DFT results

r2SCAN run on (110)-oriented YHf2Sn surface (space group Cmcm), Sn termination above Hf finished: work function = 4.4 eV